Calculated properties

According to r2SCAN+rVV10, the reaction Si-O + NH3 → Si-NH2 + H-O of one molecule with one Si-O bond in compacted SiO2 glass (mean from a sample of 3 typical bonds) (remark: barely checked against measurements; the glass is a bond-switching model; probably about 0.2 eV too low, to judge by coupled cluster on molecules; at some sites the attacked bond doesn't fully break; at some sites a higher saddle may lie on the way) has a transition-state energy (relative to the free gas and the empty glass) of 2.35 eV.